Computed values

| formula | symmetry | measured | functional | result |
|---|---|---|---|---|
| EuBe₃O₄ | #190 | - | DFT (PBE) | density ρ 4.89 g/cm^3; formation energy with respect to competing phases 29 meV per atom; crystal binding energy relative to isolated atoms 5.92 eV per atom |
| CaSnP₂Se₆ | #4 | - | r2SCAN+rVV10 | density ρ 4.59 g/cm^3; formation energy with respect to competing phases 10 meV per atom; crystal binding energy relative to isolated atoms 3.57 eV per atom |
| MgHfN2 | R-3m | - | DFT (PBE) | density ρ 8.39 g/cm^3; crystal binding energy relative to isolated atoms 6.02 eV per atom |
| PbEuS₂ | #123 | - | r2SCAN+rVV10 | density ρ 6.81 g/cm^3; formation energy with respect to competing phases 3 meV per atom; crystal binding energy relative to isolated atoms 4.49 eV per atom; electronic density of states at the Fermi level N(E_F) 0.07 per eV per atom |
| RbLiSb2O6 | R-3 | - | r2SCAN+rVV10 | density ρ 5.22 g/cm^3; formation energy with respect to competing phases 29 meV per atom; crystal binding energy relative to isolated atoms 4.34 eV per atom |
| VMnNi₂As₂ | #115 | - | r2SCAN meta-GGA | density ρ 7.04 g/cm^3; formation energy with respect to competing phases 68 meV per atom; crystal binding energy relative to isolated atoms 4.21 eV per atom; electronic density of states at the Fermi level N(E_F) 0.48 per eV per atom |
| Ni₂CoCl₆ | #162 | - | DFT (PBE) | density ρ 2.99 g/cm^3; formation energy with respect to competing phases 3 meV per atom; crystal binding energy relative to isolated atoms 3.22 eV per atom |
| B2 ScPd | - | - | r2SCAN meta-GGA | density ρ 7.03 g/cm^3; formation energy with respect to competing phases -67 meV per atom; crystal binding energy relative to isolated atoms 4.97 eV per atom; electronic density of states at the Fermi level N(E_F) 0.60 per eV per atom |
| cubic Laves phase HfCo₂ | - | - | r2SCAN meta-GGA | density ρ 12.04 g/cm^3; crystal binding energy relative to isolated atoms 5.55 eV per atom; electronic density of states at the Fermi level N(E_F) 0.43 per eV per atom |
| AgBiCdSe₃ | #63 | - | r2SCAN meta-GGA | density ρ 7.53 g/cm^3; formation energy with respect to competing phases 59 meV per atom; crystal binding energy relative to isolated atoms 2.71 eV per atom |
| barium metatantalate (BaTa₂O₆) | #63 | BaTa2O6 (hexagonal, P6/mmm): density = 7.65 g/cm³ (experimental density) | r2SCAN meta-GGA | density ρ 7.47 g/cm^3; formation energy with respect to competing phases 26 meV per atom; crystal binding energy relative to isolated atoms 7.15 eV per atom |
| Hf₆Rh₃Au₄Sn₇ | #146 | - | r2SCAN meta-GGA | density ρ 11.02 g/cm^3; crystal binding energy relative to isolated atoms 5.10 eV per atom; electronic density of states at the Fermi level N(E_F) 0.55 per eV per atom |
| Sr₃Sn₅ | #63 | - | DFT (PBE) | density ρ 5.54 g/cm^3; formation energy with respect to competing phases -22 meV per atom; crystal binding energy relative to isolated atoms 3.15 eV per atom; electronic density of states at the Fermi level N(E_F) 0.44 per eV per atom |
| LiCaBi | #62 | - | r2SCAN meta-GGA | density ρ 5.44 g/cm^3; crystal binding energy relative to isolated atoms 2.95 eV per atom |
| Sr₂Ni₃Si₃P₆ | #155 | - | r2SCAN meta-GGA | density ρ 4.04 g/cm^3; crystal binding energy relative to isolated atoms 4.22 eV per atom; electronic density of states at the Fermi level N(E_F) 0.302 per eV per atom |
| CoFeSe₄ | #14 | - | r2SCAN+rVV10 | density ρ 7.31 g/cm^3; formation energy with respect to competing phases 29 meV per atom; crystal binding energy relative to isolated atoms 3.78 eV per atom; electronic density of states at the Fermi level N(E_F) 0.30 per eV per atom |
| Ba₄Fe₃ZrO₁₂ | #123 | - | r2SCAN meta-GGA | density ρ 6.42 g/cm^3; formation energy with respect to competing phases 61 meV per atom; crystal binding energy relative to isolated atoms 5.63 eV per atom; electronic density of states at the Fermi level N(E_F) 0.07 per eV per atom |
| gamma2-Mn5Al8 | R3m | - | r2SCAN meta-GGA | density ρ 4.39 g/cm^3; formation energy with respect to competing phases 42 meV per atom; crystal binding energy relative to isolated atoms 3.70 eV per atom; electronic density of states at the Fermi level N(E_F) 0.39 per eV per atom |
| RbAlTe₂O₈ | #2 | - | r2SCAN meta-GGA | density ρ 4.64 g/cm^3; crystal binding energy relative to isolated atoms 4.18 eV per atom |
| V₇Ga | #200 | - | DFT (PBE) | density ρ 6.50 g/cm^3; formation energy with respect to competing phases -17 meV per atom; crystal binding energy relative to isolated atoms 5.14 eV per atom; electronic density of states at the Fermi level N(E_F) 1.03 per eV per atom |
| chlorine difluoride (ClF₂) | #2 | - | r2SCAN+rVV10 | density ρ 2.48 g/cm^3; formation energy with respect to competing phases 52 meV per atom; crystal binding energy relative to isolated atoms 1.65 eV per atom |
| RbCoO₂ | #122 | RbCoO2 (orthorhombic, Pbca): density = 4.46 g/cm³ (powder, directly measured, not X-ray density) | r2SCAN+U | density ρ 4.37 g/cm^3; formation energy with respect to competing phases 20 meV per atom |
| KAgPdF6 | I-4 | - | r2SCAN+rVV10 | density ρ 4.23 g/cm^3; crystal binding energy relative to isolated atoms 3.42 eV per atom |
| Rb₂Ge₂O₃ | #166 | - | r2SCAN+rVV10 | density ρ 4.31 g/cm^3; formation energy with respect to competing phases 73 meV per atom; crystal binding energy relative to isolated atoms 4.22 eV per atom |